DFT results

[PBE0-D3(BJ)//ωB97X-D3(BJ)] gas-phase dissociative electron attachment e⁻ + SiMe2(OH) → SiMe(OH) + CH3⁻ (remark: not checked against measurements): thermochemical threshold energy at 0 K = 2.44 eV
[HSE06] wurtzite gallium(III) nitride, molybdenum at the gallium position (Mo_Ga): zero phonon line (electron capture at charge +2) = 1.95 eV, relaxation energy (electron capture at charge +2) = 0.61 eV, mean phonon energy (electron capture at charge +2) = 87 meV, lower bound on the Huang Rhys factor (electron capture at charge +2) = 7.1, classical barrier to nonradiative capture (electron capture at charge +2) = 0.73 eV, emission peak if radiative (electron capture at charge +2) = 1.33 eV
[scalar-relativistic ωB97M-V] beryllium–sodium neutral-atom pair in isolation, lowest-lying state found, measured from the free-atom dissociation limit (remark: not checked against measurements): interaction energy (2 Å apart) = 1.118 eV, interaction energy (2.2 Å apart) = 0.479 eV, interaction energy (2.4 Å apart) = 0.130 eV, interaction energy (2.6 Å apart) = -0.042 eV
[r2SCAN+rVV10//rev-vdW-DF2] the reaction Ir(C2H4)2Cp(g) + 5/2 H2(g) → Ir(s) + 9/2 C2H4(g) (remark: this method missed its lab check, putting depositions too far uphill): electronic reaction energy = -0.17 eV, reaction free energy with each gas at 1 bar (200 °C) = -1.13 eV, reaction free energy with each gas at 1 bar (300 °C) = -1.38 eV, reaction free energy with each gas at 1 bar (400 °C) = -1.62 eV
[HSE06//r2SCAN+rVV10] bare m-HfO2(001) in a rearranged geometry after 1:2 exchange of oxygen for chlorine at 0.9 O sites/nm², 1.05 nm² slab cell: shift of the vacuum level from the unmodified surface (against the potential deep in the slab) = 0.34 eV
[HSE06 on r2SCAN geometries] GaP [F-43m], intrinsic stacking fault on (111), under 3% tensile strain along the plane's normal, counting the work against that constant stress (remark: not checked against measurements): fault energy = 27.0 mJ/m²
[rev-vdW-DF2] parallel InSe bilayer along the AbbA BccB → AbbA CaaC sliding path, P = 8 GPa along the layer normal, ABC notation starting at the bottom, uppercase for anion sites (remark: not checked against measurements; sensitive to the choice of valence shells): sliding barrier = 115.84 meV per unit cell, sliding barrier per area = 8.217 meV/Å², peak interlayer shear stress = 1881 MPa
[PBEsol + Landauer transport] L12 Al3Sc(111) / C54 TiSi2(001) junction, listed from the bottom up, matched at 3:4 surface cells, strained by up to 2.7%, close-packed rows parallel, with a the shortest axis and c the longest (remark: the same calculation in r2SCAN missed its lab check on sharp joins of pure metals; an idealized interface): specific resistance = 1.97 fΩ m², mean electron reflection probability (incident from the lower Al3Sc) = 53.1 %, mean electron reflection probability (incident from the upper TiSi2) = 49.2 %, Landauer conductance per area = 0.2592 ×10¹⁵ S/m²
[ωB97M-V/SMD//B3LYP-D4] oxidation of the Ge-H bond in the SiGe cluster model GeH(SiH3)2-H by aqueous peracetic acid, 3 additional explicit water molecules, 1 M etchant, single-step oxidation (remark: this method missed its lab check; B3LYP-D4 and ωB97M-V disagree, so the saddle may be misplaced; probably too high, as this functional overestimates saddles with a long O-O bond; ωB97M-V's barriers for Ge and SiGe are far above those from measured etch rates): gas-phase electronic part of the Gibbs energy barrier at 25 °C = 95.8 kJ/mol, continuum solvation part of the Gibbs energy barrier at 25 °C = -8.6 kJ/mol, zero-point part of the Gibbs energy barrier at 25 °C = -4.1 kJ/mol, thermal enthalpy part of the Gibbs energy barrier at 25 °C = 2.7 kJ/mol, entropic (-TΔS) part of the Gibbs energy barrier at 25 °C = 45.9 kJ/mol
[HSE06] amorphous SiO2 capped with amorphous Al2O3, O atom (bonded to 1 Si at 1.71 Å and 2 Al at 1.84 to 2.07 Å; 4.3 Å from the defect's centre; 0.9 Å into the amorphous Al2O3 from the interface) at an O vacancy (charge +2; 0.5 Å into the amorphous SiO2 from the interface) in a stack (remark: one small model of the interface): intrinsic-atomic-orbital (IAO) charge of O (ground state) = -0.86 e
[rev-vdW-DF2] one Au atom on suspended single-layer 1H-NbS2 with two vertically aligned S vacancies, one per face, adatom at its binding site (remark: the same calculation in r2SCAN+rVV10 missed its lab check): distance from the sheet's mid-plane = 1.62 Å
[transition-state theory on optB88-vdW//r2SCAN+rVV10] bare molybdenum(110), reaction C4H7O* + H2O → butanal + OH* at a full inhibitor layer of butanal (bound by butanal → C4H7O* + ½ H2; 5.9 per nm²), supercell area 1.54 nm², p_gas = 10 Pa (remark: r2SCAN+rVV10 missed its lab check on layers' densities and losses; a higher saddle may lie on the way; the loss may only thin the layer; the reference surface relaxed to a lower form): log10 of the net rate per site in s⁻¹, ignoring competing reactions (150 °C) = -5.1, log10 of the net rate per site in s⁻¹, ignoring competing reactions (250 °C) = -4.0, log10 of the net rate per site in s⁻¹, ignoring competing reactions (350 °C) = -3.3, log10 of the net rate per site in s⁻¹, ignoring competing reactions (450 °C) = -2.7
[transition-state theory on rev-vdW-DF2//r2SCAN+rVV10] methylated a-SiO2 slab modeling SiOCH, bearing 2.8 Si-CH3 groups and 1.4 OH groups per nm², reaction C-H* + RuO4 → C-(RuO4·H)* at a full inhibitor layer of bis(dimethylamino)dimethylsilane (bound by SiMe2(NMe2)2 + H* → SiC4H12N* + C2H7N; 0.7 per nm²), supercell area 1.45 nm², p_gas = 10 Pa (remark: not checked against measurements; one patch of a glass that a learned potential made; the slab may have a lower form; with estimated vibrations): log10 of the net rate per site in s⁻¹, ignoring competing reactions (150 °C) = -10.2, log10 of the net rate per site in s⁻¹, ignoring competing reactions (250 °C) = -8.4, log10 of the net rate per site in s⁻¹, ignoring competing reactions (350 °C) = -8.6
[rev-vdW-DF2] reaction C2H4* → 2 CH2* on Si-terminated C54-TiSi2(111) (remark: not checked against measurements): reaction energy (each species adsorbed separately) = 0.24 eV
[rev-vdW-DF2] fluorine ad-atom on a single freestanding sheet of 2H-phase MoTe2 (remark: not checked against measurements): binding energy of the free neutral atom to the sheet (positive if bound) = 2.55 eV
[HSE06] ferroelectric LiNbO3 [R3c], interstitial W (remark: a lower state may be missing; spin-orbit coupling matters here, and is left out; less sure for a partly filled d or f shell; a charge may not be stable; the host's gap is unsure; the guest may have taken a host atom's site; this method missed its lab check): transition level above valence band (+5/+4) = 3.71 eV, transition level below conduction band (+5/+4) = 1.52 eV, transition level above valence band (+4/+3) = 3.74 eV, transition level below conduction band (+4/+3) = 1.49 eV, transition level above valence band (+3/+2) = 3.95 eV, transition level below conduction band (+3/+2) = 1.28 eV
[LAK on r2SCAN geometries] amorphous In-Ga-Zn oxide (In:Ga:Zn = 1:4:1), Ga atom (bonded to 4 O; to 5 O without the defect; 2.05 Å from the defect) at an O vacancy (charge +2; the missing O was bonded to 3 Ga; nearest metals Ga at 2.0 Å, Ga at 2.1 Å, Ga at 2.2 Å, Ga at 2.9 Å and Ga at 3.5 Å) (remark: such values missed their lab check; a learned potential made the glass; includes a lasting rearrangement of the glass; the sign means little, as η is near 1): quadrupole coupling C_Q of ⁷¹Ga = 20.0 MHz
[PBE0-D3(BJ)] gaseous NbF4(OtBu): shortest Nb-F distance (centre to ligand) = 1.858 Å, longest Nb-F distance (centre to ligand) = 1.874 Å, Nb-O distance (centre to ligand) = 1.806 Å, intrinsic atomic orbital charge on the central Nb = 2.10 e, Bader charge on the central Nb = 3.05 e
[CCSD(T)//ωB97X-D3(BJ)] the gas-phase dissociative ionization e⁻ + SbO(OH)2 → SbO(OH) + OH⁺ + 2 e⁻ (remark: not checked against measurements): thermochemical threshold energy at 0 K = 14.69 eV
[r2SCAN ΔSCF on r2SCAN+rVV10 geometries] pristine TiN(100), surface N atom (bonded to 5 Ti, and to Mo of the adsorbate; level with the adsorbate-free surface's top heavy atom) beside intact adsorbed MoF6, θ = 0.86 nm⁻² (remark: its lab check passed, but had no case like this): core-level N 1s binding energy (from the Fermi level, calibrated to one measured line) = 397.25 eV, core-level N 1s binding-energy shift (relative to the substrate's own line) = 0.03 eV, initial-state part of the N 1s shift (relative to the substrate's own line) = 0.06 eV, final-state (screening) part of the N 1s shift (relative to the substrate's own line) = -0.03 eV
[HSE06 ΔSCF on r2SCAN geometries] In-Zn-O in the amorphous phase (In:Zn at. ratio 1:3), In atom (with a share of the trapped electrons; neighbours O at 2.10, 2.10, 2.11 and 2.11 Å; nearest metal Zn at 2.95 Å; 2.48 Å from the defect) at an O vacancy (charge 0; the missing O was bonded to 2 In and 2 Zn; nearest metals In at 1.7 Å, Zn at 2.3 Å, In at 2.5 Å, Zn at 2.6 Å and Zn at 3.1 Å) (remark: not checked against measurements; a learned potential made the glass; it may ionize in a larger cell; includes a lasting rearrangement of the glass): core-level In 3d binding-energy shift (relative to its element's mean in the defect-free film) = 0.10 eV
[ωB97M-V//ωB97X-D3(BJ) (ωB97X-V for some structures)] gas-phase oxidative addition Ru(cymene) + SiH2Cl2 → RuH(SiHCl2)(cymene), cymene: p-cymene (remark: this method missed its lab check on transition metals' reaction enthalpies): reaction enthalpy at 298 K = -257.3 kJ/mol, Gibbs energy of reaction at 100 °C and 1 bar = -181.3 kJ/mol, Gibbs energy of reaction at 200 °C and 1 bar = -160.2 kJ/mol, Gibbs energy of reaction at 300 °C and 1 bar = -139.2 kJ/mol, Gibbs energy of reaction at 400 °C and 1 bar = -118.3 kJ/mol
[scalar-relativistic CCSD(T)] phosphorus–rhenium neutral-atom pair in isolation, lowest-lying state found, measured from the free-atom dissociation limit (remark: not checked against measurements; lacks spin-orbit coupling, which matters here): interaction energy (1.5 Å apart) = 9.378 eV, interaction energy (1.6 Å apart) = 3.904 eV, interaction energy (1.8 Å apart) = -1.500 eV, interaction energy (2 Å apart) = -2.920 eV
[LDA] polar orthorhombic (Pca21) ZrO2 with Bi on 12.5% of the cation sites and compensating vacancies on 3.12% of the O sites, stress-free, one quasi-random Zr28Bi4O62 cell (remark: not checked against measurements; uncertain, as one strain is very soft): Hill bulk modulus = 189 GPa, Hill shear modulus = 84 GPa
[ωB97M-V//r2SCAN+rVV10] amorphous InGaZnO4 with 6.9 OH per nm², etch step *Ga + *OH + HF(g) + NH3(g) → *Ga-F + H2O(g) + NH3(g) (HF turning OH into H2O, with NH3 as the proton's relay, with its F going to Ga), 1.16 nm² cell (remark: not checked against measurements; a higher saddle may lie on the way; one patch of a glass that a learned potential made; the product is barely a minimum; the saddle covers only a later part of the step; the saddle covers only part of the step; the surface is metastable, as it has a lower form): reverse barrier (from the adsorbed products) = 0.05 eV
[r2SCAN+rVV10//rev-vdW-DF2] gaseous Al2(C2H7N2)2(Me)4 in the saturated vapor over solid Al2(C2H7N2)2(Me)4 (C2H7N2 has SMILES CN(C)[NH-]), molecular crystal, space group P-1, 1 formula unit per primitive cell, hypothetical packing copied from the Ga analogue (remark: the same calculation in rev-vdW-DF2 missed its lab check on differences between like compounds; melting and decomposition are ignored; a very soft mode may overstate the entropy and pressure): mole fraction (at the temperature where the vapor pressure is 1 Torr) = 1
[r2SCAN ΔSCF on HSE06 geometries] HfO2/SiO2 dielectric stack on the (001) surface of Si0.75Ge0.25 constrained in plane to the Si lattice constant, Si atom (bonded to 3 Si at 2.32 to 2.38 Å and 1 Ge at 2.41 Å; 1.8 Å into the Si0.75Ge0.25 from the Si0.75Ge0.25/SiO2 interface at the channel's lower face) in a stack (remark: atoms' shifts narrowly missed their lab check; one small model of the interface; the alloy is an ordered stand-in; the frozen core made Si's shifts 12% too large in test molecules): core-level Si 2p binding-energy shift (relative to the mean line inside the Si0.75Ge0.25) = -0.19 eV
[LAK on r2SCAN geometries] amorphous In-Ga-Zn oxide (In:Ga:Zn = 4:1:1), In atom (neighbours O at 2.09, 2.09, 2.11, 2.14 and 2.17 Å; nearest metal In at 3.14 Å; 2.36 Å from the defect) at an O vacancy (charge +1; the missing O was bonded to 3 In and 2 Zn; nearest metals In at 2.4 Å, Zn at 2.4 Å, In at 2.5 Å, Zn at 2.5 Å and In at 2.6 Å) (remark: a learned potential made the glass; it may ionize in a larger cell; this form is never the stable one in HSE06): net s spin on the atom (in its PAW sphere) = 0.002 electrons, net p spin on the atom (in its PAW sphere) = 0.001 electrons, net d spin on the atom (in its PAW sphere) = 0.002 electrons
[PBEsol] tungsten disilicide, surface step with line direction [1-11] on the (110) plane, C11b structure, unreconstructed, one layer high, from the vicinal (2 1 -1) surface with terraces 5.9 Å wide, third lowest-energy edge termination in PBEsol at midway chemical potentials, whose least coordinated atom is W with 5 neighbours, with 1 fewer Si atom per period than the crystal and its terraces would have (remark: such dipoles came out smaller than the few measured ones): step dipole moment per period (positive if it lowers the work function) = 0.398 D
[ωB97M-V/SMD//B3LYP-D4] neutral aqueous hydrolysis of In(OH)F(H2O)–OIn(OH)2(H2O) (a cluster mimicking In2O3) at the In–O bond, hydrolysis pathway, in pure water, 3 extra water molecules treated explicitly (remark: this method missed its lab check; the metal has fewer neighbors than in many solids, so may react far more easily than its film; the metal may hold too few waters; ωB97M-V's barriers on metals are below measured ones; forms with a further bridge, which can be much lower, were left out): Gibbs energy barrier at 25 °C (largest rise from the reactants or any minimum reached first) = 46.3 kJ/mol, log10 of the Eyring rate per bond in s⁻¹ (25 °C, in pure water) = 4.7
[transition-state theory on r2SCAN+rVV10] bare Co(0001), reaction [C2H3O2]* + HfCl4 → Cl* + [C2H3O2]HfCl3* at a full inhibitor layer of acetic acid (bound by AcOH → C2H3O2* + ½ H2; 6.8 per nm²), 1.47 nm² cell, gas at 10 Pa (remark: not checked against measurements; from a constrained structure, not a true saddle; the product can fall back, so it assumes a further step that takes 1 s; the top may be a constrained point on the way into the layer; with estimated vibrations): log10 of the net rate per site in s⁻¹, ignoring competing reactions (150 °C) = 0.9, log10 of the net rate per site in s⁻¹, ignoring competing reactions (250 °C) = -0.9, log10 of the net rate per site in s⁻¹, ignoring competing reactions (350 °C) = -2.7
[HSE06] hexagonal lanthanum(III) oxide, hydrogen–hydrogen complex (H_i–H_i), global-minimum configuration found for each charge state (remark: the pair may not be bound; not checked against measurements): transition level above valence band (0/-2) = 3.65 eV, pressure coefficient of the transition level's height above the valence band (0/-2) = 17 meV/GPa, pressure coefficient of the transition level's depth below the conduction band (0/-2) = -11 meV/GPa